crystal  space group  system  method  remark  result
the gas-phase dissociation Se(OH)(OtBu) → Se(OH) + OtBu  -  -  CCSD(T)//ωB97X-D3(BJ)  not checked against measurements  bond dissociation energy at 0 K 2.61 eV
amorphous indium gallium oxide with an atomic In:Ga ratio of 3:1  -  O atom (bonded to 1 In and 2 Ga at 1.82 to 2.14 Å), quenched, defect-free, sample ID 8  DFT (r2SCAN)  such values missed their lab check; a learned potential made the glass  ¹⁷O quadrupole coupling constant (C_Q) 5.84 MHz; asymmetry parameter η of the electric field gradient tensor 0.46
Ru2Al3  I4/mmm, tetragonal  iridium impurity atoms dissolved, element-rich limits at μi = μi(pure element) or where a vacancy formation energy reaches zero, other compounds neglected  optB86b-vdW on r2SCAN geometries  the same calculation in r2SCAN missed its lab check; this route is in doubt  equilibrium Ea for Al-vacancy-assisted diffusion from the ground-state site, Ru-rich 3.93 eV; equilibrium activation energy for diffusion by the Al vacancy mechanism, relative to its most stable site (Al-rich limit) 7.83 eV
clean bixbyite Y2O3(111)  -  ligand transfer O* + PCl3 → O-PCl2* + Cl*, which hands Cl to a top Y atom (originally bonded to 5 O), 1.94 nm² slab cell  HSE06-D3(BJ)//r2SCAN+rVV10  not checked against measurements  energy of adsorption before the reaction step (negative if bound) -1.27 eV
indium(III) phosphide (InP)  F-43m, cubic  C_P at the In core of the 90° Shockley partial dislocation, Burgers vector 1/6⟨112⟩, line along ⟨110⟩, glide plane (111), core structure: glide set, with the double-period reconstruction, one defect per 16.7 Å of line  HSE06 on r2SCAN geometries  the same calculation in r2SCAN missed its lab check in Si; includes the potential of a charged line, which depends on the cell  defect–dislocation interaction energy, attraction counted as positive, Fermi energy 0.82 eV above the valence band edge 0.66 eV; defect–dislocation interaction energy, attraction counted as positive, Fermi energy 1.35 eV above the valence band edge -0.15 eV
ordered Hf0.5Zr0.5O2  Pc, monoclinic  Si-Al pair (SiHf–AlZr), polar orthorhombic phase, Hf and Zr in alternate (001) planes, charge -1, C1 symmetry, atom: the defect's Si, with 5 O as neighbours  RPBE at r2SCAN's lattice  -  highest local vibrational mode (LVM) frequency with only this atom allowed to move (96-site supercell, single-k-point sampling) 471 1/cm
Sc-N bond breaking by HCl(aq) in ScN modeled as a Sc(OH)2(H2O)-NHSc(OH)2(H2O) cluster  -  route starting with metal binding of the new group, in 1 M pre-associated etchant with 3 extra explicit solvent waters  ωB97M-V/C-PCM//B3LYP-D4  this method missed its lab check; the metal has fewer neighbors than in many solids, so may react far more easily than its film; the metal may hold too few waters; ωB97M-V's barriers on metals are below measured ones; forms with a further bridge, which can be much lower, were left out  base-10 logarithm of the per-bond Eyring rate in s⁻¹ at 25 °C and a pre-associated etchant concentration of 1 mol L⁻¹ -0.3
amorphous indium gallium oxide with an atomic In:Ga ratio of 1:5  -  Ga atom (bonded to 4 O; 3.05 Å from the defect) at an O vacancy (charge 0; the missing O was bonded to 4 Ga; nearest metals Ga at 1.9 Å, Ga at 1.9 Å, Ga at 2.4 Å, Ga at 2.8 Å and Ga at 3.1 Å)  LAK on r2SCAN geometries  such values missed their lab check; a learned potential made the glass; includes a lasting rearrangement of the glass  ⁷¹Ga quadrupolar coupling constant C_Q 16.2 MHz
SiO2 on 4H-SiC(1-100)  -  Si atom (bonded to 4 O at 1.57 to 1.71 Å; 3.2 Å from the defect's centre; 2.0 Å into the amorphous SiO2 from the interface) at a Si dangling bond (backed by three C) (charge +1; 0.6 Å into the 4H-SiC from the interface) in a stack  hybrid DFT (HSE06)  one small model of the interface  q_IAO(Si) in the ground state 1.80 e
P-for-Co substitution at the Σ9 (221)[1-10] STGB of fluorite-structured CoSi2  -  boundary loaded with 0.79 solute atoms per nm²  RPBE  not checked against measurements; the solute's site lies off the boundary plane  energy of segregation from the same kind of site in bulk CoSi2 to the most stable site (negative if bound) 0.00 eV
α-aluminum(III) oxide  -  Bi incorporated on the Al sublattice, charge +2, no free-carrier scattering, 1e20 defects/cm³  HSE06 (partly with r2SCAN force constants) + T-matrix and Boltzmann transport  the same calculation in r2SCAN missed its lab check on dopants that give free carriers; the defect's scattering is probably a little low  mean defect-induced phonon scattering rate at 2 THz 6.9 ns⁻¹; mean defect-induced phonon scattering rate at 3 THz 140 ns⁻¹; mean defect-induced phonon scattering rate at 4 THz 500 ns⁻¹; mean defect-induced phonon scattering rate at 6 THz 120 ns⁻¹; mean defect-induced phonon scattering rate at 8 THz 140 ns⁻¹; mean defect-induced phonon scattering rate at 12 THz 180 ns⁻¹
SiHSi* on Rh(100)  -  -  rev-vdW-DF2  this method missed its lab check; an adsorbate has partly split  ΔE_form (ref. SiH4(g) and H2(g)) -4.67 eV
dissociation of adsorbed CH3CCHCCH to adsorbed CH2CCHCCH and H on Sc/Si-terminated ScSi(010) (unit cell with c < a < b)  -  -  RPBE//rev-vdW-DF2  -  energy barrier for the surface reaction from the adsorbed initial state 0.98 eV
cubic SrTiO3:W (Pm-3m) with W_Ti on 3.7% of Ti sites, 6.2×10²⁰ cm⁻³  -  regularly spaced neutral dopants, constrained to the pristine r2SCAN cell, no SO coupling  LAK on r2SCAN geometries  the same calculation in HSE06 missed its lab check  computed change in the gap between the host-like VBM and CBM on doping 0.026 eV
2H-molybdenum disulphide  -  F-on-S substitution (FS), spin-polarized, total moment 0 μB at charge state +1 and 1 μB at charge state 0  hybrid DFT (HSE06)  such values missed their lab check  reorganization energy in charge state +1, from the optimized geometry of charge state 0 0.41 eV; S (q = +1, from the q = 0 geometry) 13; effective phonon energy ħΩ in charge state +1, along the +1/0 configuration coordinate 32 meV; reorganization energy in charge state 0, from the optimized geometry of charge state +1 0.34 eV; S (q = 0, from the q = +1 geometry) 15; effective phonon energy ħΩ in charge state 0, along the +1/0 configuration coordinate 22 meV
ScAl  Pm-3m  free-standing 0.49 nm thick (111) film, 5 atomic layers, both faces Al-terminated  DFT (r2SCAN)  partly reconstructed from the ideal cut; magnetic here, unlike the bulk, perhaps spuriously; functionals differ widely on its moments  N(EF) 0.733 states/(eV atom)
elementary step Si2H6* → SiH3SiH2* + H* on the F-precovered (5.1 per nm²) Si-terminated IrSi(011) surface, axes b < a < c  -  slab cell with a surface area of 1.57 nm²  RPBE//rev-vdW-DF2  the clean surface's value is doubtful  transition-state energy relative to that on the clean surface, both referenced to the gas phase -0.19 eV
amorphous gallium zinc oxide with an atomic Ga:Zn ratio of 1:2  -  O atom (bonded to 1 Ga and 2 Zn at 1.83 to 1.94 Å), quenched, defect-free, sample ID 7  HSE06 on r2SCAN geometries  such values missed their lab check; a learned potential made the glass  ¹⁷O quadrupole coupling constant (C_Q) 5.61 MHz
amorphous Ta2O5 with 4.7 OH per nm²  -  Ta atom (in C8H20N2OTa; bonded to 2 N and O, and to O of the surface) of the adsorbed product of the step O-Ta(NtBu)(NEt2)2* + H2O → O-Ta(NtBu)(NEt2)(OH)* + HNEt2 (earlier: Ta(NtBu)(NEt2)3 binds at O-H and loses NEt2 as HNEt2), coverage 0.79 per nm²  r2SCAN on r2SCAN+rVV10 geometries  one small patch, and a learned potential made the glass; the surface is metastable, as it has a lower form; the product may have lower forms  Q_Bader of Ta (ground state) 2.52 e; final-state Bader charge of Ta, including the core-hole charge 2.35 e; increase in the adsorbate's Bader electron population with the core hole (an overestimate of the charge transfer) 0.23
an antiparallel bilayer of GeI2 in AbC AcB stacking  -  sites lettered from the bottom, anions in capitals  optB86b-vdW  not checked against measurements  valence band edge referenced to the upper vacuum level -5.906 eV; conduction band edge Ec relative to the vacuum level on the upper side -3.850 eV
a-Si3N4 with 4.3 NH2/nm² and 4.3 NH/nm²  -  etch step (*N)SiF3 + HCl(g) → *NH + SiClF3(g) (HCl breaking the last Si-N back bond; once the site has reacted with 2 HF), scission of the 1.68 Å bond at the Si with starting bonds Si-F 1.57, 1.58, 1.59 Å and Si-N 1.68 Å, in-plane cell area 1.16 nm²  RPBE//r2SCAN+rVV10  not checked against measurements; a better way to the gas may need less; its edge-sharing tetrahedra may be unusually reactive; one patch of a glass that a learned potential made; one site of one small amorphous model; the reference surface relaxed to a lower form; the surface is metastable, as it has a lower form  desorption energy E_des of the volatile product -0.40 eV
interstitial H near the orthorhombic Hf0.5Zr0.5O2(100)/amorphous Al2O3 interface  -  within amorphous Al2O3, 5.4 Å off interface 2, attached to 1 O in charge state q = +1, to 2 Al in charge state q = -1  hybrid DFT (HSE06)  one site in one model; one charge is only metastable; this method missed its lab check  ε(+1/0) above the valence band of orthorhombic-phase Hf0.5Zr0.5O2 5.62 eV; (+1/0) charge transition level relative to the o-Hf0.5Zr0.5O2 CBM, measured downward -0.06 eV; defect level (+1/0) above EV of a-Al2O3 5.34 eV; thermodynamic transition level (+1/0), energy below the conduction band minimum of amorphous Al2O3 0.09 eV
the gas-phase protolysis Rh(cod)Cp + PH3 → Rh(PH2)(cod) + CpH  -  cod: 1,5-cyclooctadiene  ωB97M-V//ωB97X-D3(BJ)  this method missed its lab check on transition metals' reaction enthalpies  H(products) − H(reactants) at 298 K 156.4 kJ mol⁻¹; ΔG of reaction at 100 °C and 1 bar 142.6 kJ mol⁻¹; ΔG of reaction at 200 °C and 1 bar 138.5 kJ mol⁻¹; ΔG of reaction at 300 °C and 1 bar 134.3 kJ mol⁻¹; ΔG of reaction at 400 °C and 1 bar 130.1 kJ mol⁻¹
diamond(100)-(2×1), with one H on each dimer atom  -  band of the C-H stretch of CH bonded to three C (16 modes per cell), 1.0 nm² per periodic cell  r2SCAN+rVV10  not checked against measurements  infrared intensity per cell for polarization perpendicular to the surface 160 km/mol
amorphous In-Ga-Zn oxide (In:Ga:Zn = 2:3:1)  -  O atom (bonded to 1 In and 2 Ga; 2.84 Å from the defect) at interstitial H (charge -1; as a hydroxyl; nearest metals Ga at 2.3 Å, Ga at 2.4 Å, In at 2.7 Å, In at 2.8 Å and In at 3.0 Å)  LAK on r2SCAN geometries  such values missed their lab check; a learned potential made the glass; metals trap two of the electrons, and in HSE06 such forms are almost never as stable as charge +1; includes a lasting rearrangement of the glass  ¹⁷O quadrupole coupling constant (C_Q) 4.70 MHz
amorphous phase of In-Ga-Zn-O with 1:2:1 cation stoichiometry  -  O atom (bonded to 2 Ga and 2 Zn; 3.65 Å from the defect) at an O vacancy holding one H (charge +1; as H on metal; the missing O was bonded to 1 In, 1 Ga and 1 Zn; nearest metals Ga at 1.8 Å, Zn at 2.3 Å, In at 2.6 Å, Ga at 3.2 Å and Zn at 3.3 Å)  DFT (r2SCAN)  such values missed their lab check; a learned potential made the glass  ¹⁷O quadrupole coupling constant (C_Q) -2.08 MHz; asymmetry parameter η of the electric field gradient tensor 0.83
tungsten (W)  Im-3m, cubic  ordered alloy with Se substituting for 1 of 16 W atoms, charge-neutral W15Se cell with Pm-3m symmetry, uniaxial tensile loading along [100], all other stress components relaxed to zero  DFT (r2SCAN)  -  true stress at 1% elongation 3.55 GPa; true stress at 2.5% elongation 8.44 GPa; true stress at 5% elongation 15.2 GPa; true stress at 7.5% elongation 20.3 GPa; true stress at 10% elongation 23.8 GPa; true stress at 12.5% elongation 25.9 GPa
beta-gallium(III) oxide  -  Si-Fe pair (SiGa–FeGa), minimum-energy configuration at every charge state  hybrid DFT (HSE06)  the pair may not be bound; the supercell may bias an open shell's anisotropy; not checked against measurements  ∂E^f/∂ε_biax, (001) plane, tensile ε > 0, q = +2, EF = VBM 85 meV/%; strain coefficient of the formation energy for uniaxial stress along [100], tension positive, charge state q = +2, EF = VBM 35 meV/%
Pca2_1 Hf0.5Zr0.5O2(001) ferroelectric capacitor with Si-terminated CoSi2(001) electrodes under short-circuit boundary conditions  -  8 cation planes thick, ordered alloy, fluorite-type CoSi2 strained to fit the film, abrupt single-domain model, polarization counted from cubic fluorite, with 1/2 N added for each outermost cation at its top interface, polarized away from the top interface  TASK on r2SCAN+rVV10 geometries  the same calculation in HSE06 missed its lab check; the electrode is strained by up to 5.1%  n-type Schottky barrier with polarisation pointing away from the interface 1.44 eV; EC − EF at the interface that the polarisation points towards 1.90 eV; p-type Schottky barrier with polarisation pointing away from the interface 3.87 eV; EF − EV at the interface that the polarisation points towards 3.41 eV
gaseous InF(NH2)  -  name: amidofluoroindium  binary-encounter-Bethe (BEB) theory on G0W0 levels//ωB97X-D3(BJ)  not checked against measurements  electron-impact total ionization cross section (TICS) at 70 eV 8.24 Å²; electron-impact total ionization cross section (TICS) at 100 eV 8.37 Å²; electron-impact total ionization cross section (TICS) at 200 eV 7.21 Å²; electron-impact total ionization cross section (TICS) at 500 eV 4.59 Å²; electron-impact total ionization cross section (TICS) at 1000 eV 2.89 Å²
IGZO (InGaZnO4)  P2/m, monoclinic  O-Ga pair (O_i–Ga_Zn), ordered-cation model, N↑ − N↓ equivalent to 0 μB at q = +1 and 1 μB at q = 0, q = +1 not in its lowest-energy configuration but a metastable one  hybrid DFT (HSE06)  a lower electronic state was found; one charge is never the lowest (negative U); the pair isn't bound at some charges; such values missed their lab check  reorganization energy in charge state +1, from the optimized geometry of charge state 0 2.80 eV
TaC  Fm-3m  dissolved Fe, rich limits set by the pure elements or spontaneous vacancies, ignoring other compounds  DFT (r2SCAN)  this method missed its lab check  equilibrium activation energy for diffusion by the Ta vacancy mechanism, relative to its most stable site (Ta-rich limit) 7.11 eV; equilibrium Ea for C-vacancy-assisted diffusion from the ground-state site, Ta-rich 4.12 eV; equilibrium Ea for Ta-vacancy-assisted diffusion from the ground-state site, C-rich 6.48 eV; equilibrium activation energy for diffusion by the C vacancy mechanism, relative to its most stable site (C-rich limit) 6.01 eV